DFT results

formula & symmetry & system & method & remark & result \\
\hline
V & Im-3m & interstitial Cl, most stable site, Cl next to 6 V, Cl taken from HCl with release of H2 & RPBE on rescaled r2SCAN geometries & not checked against measurements; run without spin, though r2SCAN would give the crystal moments & solution energy without ZPE correction 2.35 eV; solution energy including r2SCAN zero-point energy 2.38 eV \\
ZrC & No. 225 & Na replacing Zr, rich limits from the elemental reference phases or the onset of spontaneous vacancy formation, neglecting secondary compound phases & PBEsol on r2SCAN geometries & not checked against measurements & solution energy of Na under Zr-rich conditions, relative to bulk Na 6.44 eV; solution energy of Na under C-rich conditions, relative to bulk Na 5.47 eV \\
Ni$_{2}$Al$_{3}$ & No. 164 & interstitial F, lowest-energy F interstitial, CN = 2 Al, off-lattice displacement of host Ni, reference reaction: HF gives up F and forms H$_{2}$ & RPBE on rescaled r2SCAN geometries & not checked against measurements & solution energy without ZPE correction 0.56 eV; solution energy including r2SCAN zero-point energy 0.51 eV \\
Pd interstitial in a-Ru$_{70}$Ta$_{30}$ & - & relaxed from the largest voids, site-averaged & RPBE on r2SCAN geometries & not checked against measurements; a learned potential made the glass & heat of solution relative to bulk Pd 0.20 eV \\
ScAl & No. 221 & S bound to the Al vacancy, S coordinated by 1 Al and 4 Sc, vacancy formation energy included, S from H$_{2}$S releasing H$_{2}$, removed Al referenced to elemental Al & r2SCAN meta-GGA & not checked against measurements & solution energy without ZPE correction -0.26 eV; heat of solution with zero-point correction -0.34 eV \\
MoP & No. 187 & Ga replacing Mo & optB86b-vdW on r2SCAN geometries & not checked against measurements & solution energy of Ga relative to bulk Ga and bulk Mo 3.45 eV \\
Ta$_{4}$N$_{5}$ & No. 87 & K replacing Ta, rich limits from the elemental reference phases or the onset of spontaneous vacancy formation, neglecting secondary compound phases & r2SCAN meta-GGA & not checked against measurements & solution energy of K under Ta-rich conditions, relative to bulk K 5.11 eV; solution energy of K under N-rich conditions, relative to bulk K 3.15 eV \\
Co interstitial in a-LaAlO$_{3}$ & - & total cell charge 0, mean over cells of the lowest-energy site & PBEsol on r2SCAN geometries & not checked against measurements; a learned potential made the glass & heat of solution relative to bulk Co 2.44 eV; E$_{sol}$ (ref. free Co atom) -3.38 eV \\
TiSi & No. 62 & Rh replacing Si & PBEsol on r2SCAN geometries & not checked against measurements & solution energy of Rh relative to bulk Rh and bulk Si 1.19 eV \\
an extra Rh atom in amorphous MgSiO3 & - & charge +3, Fermi level at mid-gap, mean over cells' lowest sites & r2SCAN meta-GGA & not checked against measurements; a learned potential made the glass & heat of solution relative to bulk Rh 5.19 eV; E$_{sol}$ (ref. free Rh atom) -0.22 eV \\
Al3Sc & Pm-3m & Sb on Sc's site & PBEsol on r2SCAN geometries & not checked against measurements & solution energy of Sb relative to bulk Sb and bulk Sc 4.01 eV \\
TaN & P-6m2 & Y on Ta's site, rich limits set by the pure elements or spontaneous vacancies, ignoring other compounds & RPBE on r2SCAN geometries & not checked against measurements & solution energy of Y under Ta-rich conditions, relative to bulk Y 1.47 eV; solution energy of Y under N-rich conditions, relative to bulk Y -0.42 eV \\